Calculated properties

When Ba2Ni3Ge2 [Pmma] is calculated with r²SCAN, the mean Bader basin volume V_Bader of Ba is 28.3 Å3, the mean Bader basin volume V_Bader of Ni is 15.3 Å3 and the mean Bader basin volume V_Bader of Ge is 23.4 Å3.
When C14H11AgN6O3 [P-1] is calculated with r2SCAN+rVV10, the mean Bader basin volume V_Bader of Ag is 20.9 Å3, the mean Bader basin volume V_Bader of C is 9.7 Å3, the mean Bader basin volume V_Bader of O is 15.8 Å3, the mean Bader basin volume V_Bader of N is 12.5 Å3 and the mean Bader basin volume V_Bader of H is 5.3 Å3.
We ran r²SCAN on AgGa2O2(PO4) [C2/c] and found that its mean Bader basin volume V_Bader of Ag is 20.1 Å3, its mean Bader basin volume V_Bader of Ga is 8.0 Å3, its mean Bader basin volume V_Bader of P is 2.8 Å3 and its mean Bader basin volume V_Bader of O is 14.6 Å3.
When Hf3TiZn8 [P3m1] is calculated with r²SCAN, the mean Bader basin volume V_Bader of Hf is 16.6 Å3, the mean Bader basin volume V_Bader of Ti is 13.3 Å3 and the mean Bader basin volume V_Bader of Zn is 15.8 Å3.
We ran r²SCAN on Ni3PS [P2_1/m] and found that its mean Bader basin volume V_Bader of Ni is 11.1 Å3, its mean Bader basin volume V_Bader of P is 15.1 Å3 and its mean Bader basin volume V_Bader of S is 20.0 Å3.
When Hf2Pd4Cu3 [C2/m] is calculated with r²SCAN, the mean Bader basin volume V_Bader of Hf is 12.6 Å3, the mean Bader basin volume V_Bader of Pd is 17.5 Å3 and the mean Bader basin volume V_Bader of Cu is 13.0 Å3.
We ran r²SCAN on ScNbPt6 [P4/mmm] and found that its mean Bader basin volume V_Bader of Sc is 9.2 Å3, its mean Bader basin volume V_Bader of Nb is 11.5 Å3 and its mean Bader basin volume V_Bader of Pt is 17.5 Å3.
When BaVO2(PO4) [P2_1/c] is calculated with r²SCAN, the mean Bader basin volume V_Bader of Ba is 24.6 Å3, the mean Bader basin volume V_Bader of V is 6.5 Å3, the mean Bader basin volume V_Bader of P is 2.8 Å3 and the mean Bader basin volume V_Bader of O is 15.1 Å3.
We ran r²SCAN on Mg2Ag2In [C2/c] and found that its mean Bader basin volume V_Bader of Mg is 6.8 Å3, its mean Bader basin volume V_Bader of Ag is 26.7 Å3 and its mean Bader basin volume V_Bader of In is 29.2 Å3.
We ran r2SCAN+rVV10 on C7H5AlCl2O2 [P-1] and found that its mean Bader basin volume V_Bader of Al is 4.0 Å3, its mean Bader basin volume V_Bader of H is 6.5 Å3, its mean Bader basin volume V_Bader of C is 10.3 Å3, its mean Bader basin volume V_Bader of O is 16.8 Å3 and its mean Bader basin volume V_Bader of Cl is 36.9 Å3.
When CsHgSbTe3 [Cmc2_1] is calculated with r2SCAN+rVV10, the mean Bader basin volume V_Bader of Cs is 38.8 Å3, the mean Bader basin volume V_Bader of Hg is 26.4 Å3, the mean Bader basin volume V_Bader of Sb is 25.2 Å3 and the mean Bader basin volume V_Bader of Te is 43.0 Å3.
We ran r²SCAN on CaY2SnO6 [R3] and found that its mean Bader basin volume V_Bader of Ca is 11.7 Å3, its mean Bader basin volume V_Bader of Y is 12.9 Å3, its mean Bader basin volume V_Bader of Sn is 10.4 Å3 and its mean Bader basin volume V_Bader of O is 15.1 Å3.